PBEsol run on HfAl3 [I4/mmm, tetragonal], random distribution of hafnium vacancies, 6.2 point defects per 100 sites of the D0₂₂ lattice, corresponding to 25% of the hafnium sites finished: typical nearest-neighbor distance d(Hf–Hf) = 3.85 Å, typical separation of Hf from its nearest Al neighbour = 2.76 Å, typical nearest-neighbor distance d(Al–Al) = 2.73 Å